Calculated properties

HSE predicts that Ce on the Zr site in ZrO2 (zirconium dioxide) (Pca2_1, orthorhombic) has a shortest Ce–O separation, defect charge +2 of 2.10 Å, an off-centre displacement of the Ce atom at charge +2 of 0.17 Å, a shortest Ce–O separation, defect charge 0 of 2.11 Å, an off-centre displacement of the Ce atom at charge 0 of 0.09 Å, a shortest Ce–O separation, defect charge -1 of 2.22 Å and an off-centre displacement of the Ce atom at charge -1 of 0.12 Å.
r²SCAN gives Ce on the Zn site in ZnInGaO4 (indium gallium zinc oxide) (R3m, rhombohedral) (remark: this charge state isn't settled) a shortest Ce–O separation, defect charge +1 of 2.16 Å and an off-centre displacement of the Ce atom at charge +1 of 0.07 Å.
DD-RSH-CAM gives Ce on the Pb site in Pb2ZrTiO6 (PZT 50/50) (R3m, rhombohedral) (Wyckoff 3a site, 9-fold coordinated by O, mean neighbour distance 2.77 Å) a shortest Ce–O separation, defect charge +2 of 2.14 Å, an off-centre displacement of the Ce atom at charge +2 of 0.58 Å, a shortest Ce–O separation, defect charge +1 of 2.44 Å, an off-centre displacement of the Ce atom at charge +1 of 0.12 Å, a shortest Ce–O separation, defect charge 0 of 2.43 Å and an off-centre displacement of the Ce atom at charge 0 of 0.15 Å.
DD-RSH-CAM predicts that Ce on La's site in hexagonal La2O3 (P-3m1) (remark: this charge state isn't settled) has a shortest Ce–O separation, defect charge -2 of 2.34 Å, an off-centre displacement of the Ce atom at charge -2 of 0.12 Å, a shortest Ce–O separation, defect charge -3 of 2.36 Å and an off-centre displacement of the Ce atom at charge -3 of 0.13 Å.
HSE predicts that Ce on the Sn site in rutile stannic oxide (remark: this charge state isn't settled) has a shortest Ce–O separation, defect charge +1 of 2.12 Å, an off-centre displacement of the Ce atom at charge +1 of 0.20 Å, a shortest Ce–O separation, defect charge 0 of 2.18 Å and an off-centre displacement of the Ce atom at charge 0 of 0.00 Å.